Q: What does r²SCAN give for the (0001) surface of Ni3Ga3Ge2 [R3m] (no spin)?
A: The surface formation energy is 0.99 J m⁻².

Q: What does r²SCAN give for Ti6N7 [#166] (non-spin-polarized)?
A: The formation energy per atom is -1.68 eV per atom.

Task: estimate the r²SCAN result for antiperovskite Nd3SnN [#221].
Answer: ρ 7.50 g/cm3, ΔE vs. competing phases -25 meV/atom and DOS(E_F) 0.58 per eV per atom

Q: What does r2SCAN+rVV10 give for Ca9Sn7Se16 [#223]?
A: The computed energy gap is 0.17 eV.